DFT results

## BaMgF4 (barium magnesium fluoride) (space group Cmcm)
r2SCAN results
average Bader volume per Ba atom: 23.3 Å^3
average Bader volume per Mg atom: 4.4 Å^3
average Bader volume per F atom: 14.4 Å^3

## KMnF3 (potassium manganese fluoride) (space group Imma)
r2SCAN+U results
average Bader volume per K atom: 18.8 Å^3
average Bader volume per Mn atom: 9.6 Å^3
average Bader volume per F atom: 15.0 Å^3

## BaZnGaAl2 (space group I4mm)
r2SCAN results
average Bader volume per Ba atom: 25.9 Å^3
average Bader volume per Zn atom: 23.4 Å^3
average Bader volume per Ga atom: 27.4 Å^3
average Bader volume per Al atom: 17.2 Å^3

## C20H6F10N2 (space group P-1)
r2SCAN+rVV10 results
average Bader volume per C atom: 8.7 Å^3
average Bader volume per H atom: 5.9 Å^3
average Bader volume per N atom: 15.8 Å^3
average Bader volume per F atom: 14.7 Å^3

## RbKMnS3 (space group P-1)
r2SCAN+rVV10 results
average Bader volume per Rb atom: 28.2 Å^3
average Bader volume per K atom: 21.3 Å^3
average Bader volume per Mn atom: 11.2 Å^3
average Bader volume per S atom: 34.8 Å^3

## LiCe2In3 (space group P6_3/mmc)
r2SCAN results
average Bader volume per Li atom: 3.8 Å^3
average Bader volume per Ce atom: 25.5 Å^3
average Bader volume per In atom: 32.4 Å^3

## Co2NiZn (space group P4mm)
r2SCAN results
average Bader volume per Co atom: 11.1 Å^3
average Bader volume per Ni atom: 11.4 Å^3
average Bader volume per Zn atom: 11.5 Å^3

## Sc2InS (space group R-3m)
r2SCAN results
average Bader volume per Sc atom: 12.2 Å^3
average Bader volume per In atom: 35.0 Å^3
average Bader volume per S atom: 24.1 Å^3

## CaAu2ZnGa2 (space group P-3m1)
r2SCAN results
average Bader volume per Ca atom: 14.4 Å^3
average Bader volume per Au atom: 26.5 Å^3
average Bader volume per Zn atom: 13.6 Å^3
average Bader volume per Ga atom: 17.8 Å^3

## Rb2SrPuO4 (space group P2/m)
r2SCAN+U results
average Bader volume per Rb atom: 24.6 Å^3
average Bader volume per Sr atom: 17.0 Å^3
average Bader volume per Pu atom: 17.0 Å^3
average Bader volume per O atom: 16.3 Å^3

## Mo3Zn3C (space group Fd-3m)
r2SCAN results
average Bader volume per Mo atom: 14.5 Å^3
average Bader volume per Zn atom: 12.5 Å^3
average Bader volume per C atom: 9.4 Å^3

## Hg2Ni2OF6 (space group Fd-3m)
r2SCAN+U results
average Bader volume per Hg atom: 18.2 Å^3
average Bader volume per Ni atom: 8.6 Å^3
average Bader volume per O atom: 13.1 Å^3
average Bader volume per F atom: 12.1 Å^3

## Be2Sn2AsP3 (space group C2)
r2SCAN results
average Bader volume per Be atom: 2.5 Å^3
average Bader volume per Sn atom: 21.8 Å^3
average Bader volume per As atom: 29.7 Å^3
average Bader volume per P atom: 28.4 Å^3

## C8H8Br4 (space group P2_1/c)
r2SCAN+rVV10 results
average Bader volume per C atom: 9.0 Å^3
average Bader volume per H atom: 6.2 Å^3
average Bader volume per Br atom: 34.2 Å^3

## ordered CrAs0.25P0.75 (space group Pmm2)
r2SCAN results
average Bader volume per Cr atom: 10.2 Å^3
average Bader volume per As atom: 21.0 Å^3
average Bader volume per P atom: 19.5 Å^3

## RhF4 (rhodium tetrafluoride) (space group P2_1/c)
r2SCAN+rVV10 results
average Bader volume per Rh atom: 10.5 Å^3
average Bader volume per F atom: 12.4 Å^3